First-principles data

Formula & Space group & Case & Method & Formation energy [eV per atom] \\
\hline
hexagonal TaTe$_{2}$ & P6$_{3}$mc & two-dimensional structure, 1L & PBE+D3(BJ) & -0.2 \\